* a-SiO2 with a surface OH coverage of 4.1 per nm², reaction O-H* + HfCpCl3 → O-HfCl3* + CpH (HfCpCl3 = trichloro(cyclopentadienyl)hafnium) at a full inhibitor layer of acetic acid (bound by AcOH + OH* → C2H3O2* + H2O; 3.4 per nm²), less one molecule per cell,, 1.45 nm² cell, gas at 10 Pa: transition-state theory on rev-vdW-DF2//r2SCAN+rVV10 (remark: not checked against measurements; one patch of a glass that a learned potential made; the slab has a lower form; with estimated vibrations) log10 of the net rate per site in s⁻¹, ignoring competing reactions (150 °C) -9.7, log10 of the net rate per site in s⁻¹, ignoring competing reactions (250 °C) -8.3, log10 of the net rate per site in s⁻¹, ignoring competing reactions (350 °C) -7.4
* clean (0001) facet of Ru, reaction Ru(EtCp)2 → C14H17Ru* + H* (by C-H scission; Ru(EtCp)2 = bis(ethylcyclopentadienyl)ruthenium) at a full inhibitor layer of bis(dimethylamino)dimethylsilane (bound by SiMe2(NMe2)2 → SiC6H17N2* + ½ H2; 1.9 per nm²), less one molecule per cell,, 1.57 nm² cell, gas at 10 Pa: transition-state theory on rev-vdW-DF2//r2SCAN+rVV10 (remark: not checked against measurements; an unconfirmed saddle; assumes that the H is carried off; with estimated vibrations) log10 of the net rate per site in s⁻¹, ignoring competing reactions (150 °C) 4.2, log10 of the net rate per site in s⁻¹, ignoring competing reactions (250 °C) 4.0, log10 of the net rate per site in s⁻¹, ignoring competing reactions (350 °C) 3.5
* OH- and NH-terminated β-Si3N4(0001) (6.0 OH/nm², 6.0 NH/nm²), reaction O-H* + Mo(NtBu)2(NMe2)2 → O-Mo(NtBu)(NHtBu)(NMe2)2* (Mo(NtBu)2(NMe2)2 = bis(tert-butylimido)bis(dimethylamido)molybdenum), 1.50 nm² cell, gas at 10 Pa: transition-state theory on rev-vdW-DF2//r2SCAN+rVV10 (remark: this method missed its lab check on sticking probabilities; a lower path may exist; the product can fall back, so it assumes a further step that takes 1 s; the slab has a lower form; with estimated vibrations) log10 of the net rate per site in s⁻¹, ignoring competing reactions (150 °C) -6.7, log10 of the net rate per site in s⁻¹, ignoring competing reactions (250 °C) -8.8, log10 of the net rate per site in s⁻¹, ignoring competing reactions (350 °C) -10.3, log10 of the net rate per site in s⁻¹, ignoring competing reactions (450 °C) -11.3